{"compound": "OH adsorbed on fluorinated monoclinic HfO₂(001) with 7.6 bridging F per nm²", "system": "coverage 0.95 per nm², intact", "method": "r2SCAN+rVV10", "remark": "not checked against measurements; one of several forms of this termination; the surface is metastable, as it has a lower form", "adsorption energy, defined as E(adsorbate/surface) − E(surface) − E(free adsorbate) [eV]": -1.39}
{"compound": "Ni(CO)₄ on Al/Ni-terminated NiAl(110) with 5.3 preadsorbed CH₃ per nm²", "system": "0.94 nm² cell", "method": "r2SCAN+rVV10//rev-vdW-DF2", "remark": "the same calculation in rev-vdW-DF2 missed its lab check on clean surfaces; the layer rearranges into a lower form than its reference", "energy of adsorption (negative = exothermic) [eV]": -0.51}